Computed values

Compound & Space group & System & Method & Remark & Result \\
\hline
outward diffusion of O at the ferromagnetic Co(0001) surface & - & 2.1 O atoms/nm², from its most stable site up to 2.15 Å deep to that on the surface & RPBE + harmonic transition-state theory on rescaled rev-vdW-DF2 geometries and vibrations & - & lg(k/s⁻¹) at 200 °C 13.0; lg(k/s⁻¹) at 300 °C 13.1; lg(k/s⁻¹) at 400 °C 13.1 \\
HfSiO4 & I4_1/amd & point defect F_O, charge 0, spin 1/2, about Cs symmetry, nucleus: O with 1 Si at 1.62 Å and 2 Hf at 2.10 to 2.30 Å, 1.62 Å from the atom with the most spin, mean of 2 alike & PBEsol on HSE06 geometries & this charge is never the stable one; the sign means little, as η is near 1 & oxygen-17 quadrupole coupling constant (QCC) 2.67 MHz \\
clean TiN(100) surface with an adsorbed Mn_4 cluster & - & lowest form found, unreacted with the surface & r2SCAN+rVV10 & this method missed its lab check & binding energy per atom relative to isolated adatoms (positive = bound) 0.86 eV; detachment energy of one atom to an isolated adatom 1.62 eV; average binding energy per atom of the supported cluster, free-atom reference (positive = bound) 2.46 eV; splitting energy into 2-atom + 2-atom adsorbed clusters 1.67 eV \\
a shorted capacitor of wurtzite GaN (0001) between O-ended RuO2(101) electrodes & - & 8 cation planes thick, rutile RuO2 strained to fit the film, single domain, at the interface that the polarization points away from & r2SCAN+rVV10 & not checked against measurements; the electrode is strained by up to 5.2%; an electrode reconstructed; an interface reacted & interlayer spacing between the last cation layer of the film and the first electrode layer 1.55 Å; vertical buckling in the electrode's terminating layer at the interface 2.38 Å; Q_Bader/A of the electrode's nearer half -1.50 e/nm²; average atoms-in-molecules (AIM) charge q(N) of the film's outermost nitrogen -1.16 e; largest outward offset of the film's N from its terminal cation layer 2.47 Å \\
bare W(110) & - & reaction SiH(NMe2)3 → Si(NMe2)3* + H* (SiH(NMe2)3 = tris(dimethylamino)silane) at a full inhibitor layer of (dimethylamino)trimethylsilane (bound by SiMe3(NMe2) → SiC5H14N* + ½ H2; 2.0 per nm²), less one molecule per cell,, 1.48 nm² cell, gas at 10 Pa & transition-state theory on r2SCAN+rVV10 & not checked against measurements; from a constrained structure, not a true saddle; with estimated vibrations & log10 of the net rate per site in s⁻¹ at 150 °C, ignoring competing reactions 4.3; log10 of the net rate per site in s⁻¹ at 250 °C, ignoring competing reactions 4.3; log10 of the net rate per site in s⁻¹ at 350 °C, ignoring competing reactions 4.2 \\
Ru(tmm)(CO)3 adsorbed on Al-terminated RuAl(100) precovered with 14.9 Al per nm² & - & 1.61 nm² cell, tmm: trimethylenemethane & optB88-vdW//rev-vdW-DF2 & the same calculation in rev-vdW-DF2 missed its lab check on clean surfaces; the surface itself rearranges; an adsorbed state may be short-lived; the layer is metastable; it binds differently on the clean surface & adsorption energy difference from the bare surface (positive if weaker) -0.25 eV \\
gaseous Si(NMe2)3 & - & name: tris(dimethylamido)silicon & ωB97X-D3(BJ) & - & Si Hirshfeld charge 0.30 e; sum of Hirshfeld atomic charges within each NMe2 ligand -0.10 e; Hirshfeld spin population on the Si atom 0.63; Hirshfeld spin population ρ_s of each NMe₂ ligand 0.13 \\
gaseous MnI & - & name: manganese monoiodide & r2SCAN-D4//ωB97X-D3(BJ) & the quintet is spin-contaminated, so the true gap may differ much & relative electronic energy of the quintet state (septet = 0) 0.81 eV \\
amorphous Ga-Zn oxide (Ga:Zn = 5:1) & - & Ga atom (bonded to 4 O at 1.84 to 1.93 Å), defect-free, quenched sample 1 & r2SCAN & such values missed their lab check; a learned potential made the glass & ⁷¹Ga NMR quadrupolar coupling parameter C_Q 13.4 MHz; η (EFG) 0.82 \\
amorphous Si3N4 & - & one Kr atom, at one cell's bottleneck, in a ring of 6 Si and 6 N atoms, centred 1.71 Å from the nearest atom of the undisturbed glass, closest contact Kr to N 2.45 Å, at the transition state & r2SCAN+rVV10 & a learned potential made the glass; bonds of the glass change & Bader topological charge of Kr -0.09 e; maximum host-atom displacement 0.77 Å; deformation energy of the glass 3.79 eV \\
bare tetragonal SrTiO3(001), TiO2-ended & - & etch step *Ti + *OH + HF(g) → *Ti-F + H2O(g) (HF turning OH into H2O, with its F going to Ti; once the site has reacted with 1 HF), 1.21 nm² cell & r2SCAN+rVV10 & not checked against measurements & pre-reaction adsorption energy, negative for a bound state -1.02 eV; ΔE (separated reactants → separated products) -0.57 eV; reaction energy from the separated reactants to the adsorbed products, before desorption -1.12 eV; product desorption energy 0.55 eV \\
amorphous In-Ga-Zn oxide (In:Ga:Zn = 1:1:2) & - & In atom (bonded to 6 O; 3.77 Å from the defect) at interstitial H (charge -1; as a hydroxyl; nearest metals Zn at 2.4 Å, Zn at 2.5 Å, Zn at 2.6 Å, In at 2.8 Å and Zn at 3.1 Å) & r2SCAN & not checked against measurements; a learned potential made the glass; it may ionize in a larger cell; metals trap two of the electrons, and in HSE06 such forms are almost never as stable as charge +1; without the cell's charged background, about 0.2 eV higher per unit of positive charge; with the core hole its sign may differ & initial-state contribution to the In 1s binding energy shift from the average over In atoms in the defect-free film 0.14 eV; defect-induced initial-state shift in the In 1s binding energy of the same atom 0.05 eV \\
amorphous mixed oxide of indium, gallium and zinc in the atomic proportions 5:1:3 & - & O atom (bonded to 2 In and 1 Ga; 2.54 Å from the defect) at interstitial H (charge -1; as H on metal; nearest metals Zn at 1.7 Å, Zn at 1.8 Å, Zn at 1.9 Å, In at 3.3 Å and In at 3.3 Å) & HSE06 on r2SCAN geometries & such values missed their lab check; a learned potential made the glass; usually not the lowest form at this charge & ¹⁷O quadrupole coupling constant (C_Q) 5.56 MHz \\
Ir & Fm-3m & free-standing 0.67 nm thick (111) film, 3 atomic layers, with 7.8 N atoms/nm² adsorbed in an ordered layer on the top face, 300 K, current along [1-21] & r2SCAN & not checked against measurements; the adsorbed layer is unstable against desorbing as molecules & ballistic conductance per unit width at E − E_F = -0.2 eV 12.4 G₀/nm; ballistic conductance per unit width at E − E_F = -0.1 eV 12.1 G₀/nm; ballistic conductance per unit width at E − E_F = +0.1 eV 11.1 G₀/nm; ballistic conductance per unit width at E − E_F = +0.2 eV 10.5 G₀/nm \\
hydroxylated α-Al2O3(0001), with 15.3 bridging OH per nm² & - & reaction O-H* + HfI4 → O-HfI3* + HI (first ligand exchange), 1.37 nm² cell & transition-state theory on ωB97M-V//r2SCAN+rVV10 & r2SCAN+rVV10 missed its lab check on barriers; a lower path may exist; a more strongly bound state lies off this path & lg(k/s⁻¹), adsorbed state → TS, at 100 °C -1.7; lg(k/s⁻¹), adsorbed state → TS, at 200 °C 1.5; lg(k/s⁻¹), adsorbed state → TS, at 300 °C 3.6; lg(k/s⁻¹), adsorbed state → TS, at 400 °C 5.1 \\
perovskite SrTiO3 with 1 Ti replaced by Zr in a supercell of 4 formula units & - & (110) film at -2% biaxial strain, space group P1, pseudocubic axes a ≤ b & LDA & the same calculation in r2SCAN+rVV10 missed its lab check; for one orientation of the dopants; the cell is polar, so this may be a frozen ferroelectric's response; r2SCAN+rVV10 missed a lab check of how strain shifts anatase's soft mode; omits the quantum motion that keeps real SrTiO3 non-polar & frequency of the soft mode polarized along a 72 cm-1; wavenumber of the soft transverse optical phonon polarised along b 72 cm-1; ω_soft (E ∥ c) 72 cm-1; a-axis soft-mode contribution normalized to the a-axis ionic dielectric constant 0.14; fraction of the b-axis ionic permittivity due to the soft mode 0.25; relative contribution of the soft mode to the lattice dielectric constant along c 0.74 \\
monoclinic HfO2(010) between W(110) electrodes & - & O atom (bonded to 3 Hf at 2.04 to 2.33 Å and 1 W at 2.06 Å; 2.1 Å into the monoclinic HfO2(010) from the electrode's outer plane) in a stack & r2SCAN ΔSCF & atoms' shifts narrowly missed their lab check; one small model of the interface; the oxide's binding energies are probably too high & O 1s binding energy relative to the Fermi level, calibrated to one measured line 530.73 eV \\
free-standing (011) slab of polar orthorhombic (Pca21) Hf0.5Zr0.5O2 with 3 cation layers & - & polar axis c, Hf and Zr in alternate planes, bare, faces named by its polarization as cut & PBEsol on r2SCAN+rVV10 geometries & not checked against measurements; the film left that phase as it relaxed, and what it became depends on the search & slab energy in excess of the bulk crystal divided by the total area of both surfaces 1.397 J m-2; energy with respect to the bulk monoclinic (P21/c) phase 1144.8 meV per cation; vacuum level difference between the polar faces (positive minus negative) -1.31 eV \\
gas-phase reaction Ti(iPr)4 → Ti(iPr)3 + iPr & - & - & a collision-limit estimate on ωB97M(2)//PBE0-D3(BJ) & not checked against measurements & upper-bound log10 k(p→∞) at 200 °C, with k in s⁻¹ -6.8; upper-bound log10 k(p→∞) at 300 °C, with k in s⁻¹ -2.2; upper-bound log10 k(p→∞) at 400 °C, with k in s⁻¹ 1.1 \\
Al(111) with a terrace H coverage of 0.9 nm⁻² & - & etch step *AlH2 + *H → AlH3(g) (the Al is an adatom, and takes H from the terrace), 1.10 nm² cell & r2SCAN+rVV10 & not checked against measurements; a higher saddle may lie on the way; the saddle may be that of another motion & activation barrier 0.05 eV; E_a,rev (from the adsorbed products) 0.59 eV; overall barrier including desorption (largest rise from any state to a later one) 1.51 eV \\
pristine ruthenium (0001) substrate & - & surface Ru atom (bonded to 9 Ru, and to O of the adsorbate; 0.1 Å above the adsorbate-free surface's top heavy atom) beside intact adsorbed SiMe3(OMe), coverage 0.99 per nm² & r2SCAN ΔSCF on r2SCAN+rVV10 geometries & its lab check passed, but had no case like this & Ru 3d5/2 binding energy (referenced to the Fermi level, calibrated to one measured line) 279.76 eV; ΔBE(Ru 3d5/2) vs. the substrate peak -0.23 eV; initial-state Ru 3d5/2 chemical shift referenced to the substrate signal -0.17 eV; Ru 3d5/2 core-level shift from the substrate line (final-state part only) -0.06 eV \\
rutile cell of 16 TiO2 formula units with 2 Ti replaced with Al and 1 O atom removed & - & lowest arrangement found, (001) film at +2% biaxial strain, space group Cm, the ideal rutile cell's axes a ≤ b, single domain at 0 K and fixed strain & LDA & the same calculation in r2SCAN+rVV10 missed its lab check; the rutile cell can't hold a distortion that may lower it; a very soft mode makes the permittivity uncertain normal to the film; the cell is polar, so this may be a frozen ferroelectric's response; undoped rutile TiO2 comes out much too soft & average static dielectric constant 353; through-thickness static relative permittivity 610; static relative permittivity along the a axis 224; static relative permittivity along the b axis 224; static relative permittivity along the c axis 610 \\
wurtzite ZnO(0001) hydroxylated with 5.6 bridging OH per nm², after substitution of 0.9 OH per nm² by Cl & - & reaction OH(surface) + HCl(g) → Cl(surface) + H2O(g), 1.08 nm² cell & RPBE//r2SCAN+rVV10 & not checked against measurements; a rebuilt layer, which a real surface needn't reach; the polar slab has an unscreened field & cumulative average reaction energy up to this coverage, starting from zero -1.13 eV \\
aqueous cleavage of the Zn-O bond of Zn(OH)(H2O)2-OZn(OH)(H2O)2 (a cluster model of an oxide of In, Ga, Zn or Sn, such as IGZO or ITO) by F⁻ & - & 3 further explicit waters, etchant at 1 mol/L, a path on which the metal first binds the new group & PBE0-D3(BJ)/SMD//B3LYP-D4 & this method missed its lab check; the metal has fewer neighbors than in many solids, so may react far more easily than its film; the metal may hold too few waters; ωB97M-V's barriers on metals are below measured ones; forms with a further bridge, which can be much lower, were left out & largest free energy barrier at 25 °C measured from the reactants or any preceding minimum 32.6 kJ/mol; common logarithm of the transition-state theory (TST) rate per bond per second in 1 molar etchant at 25 °C 7.1 \\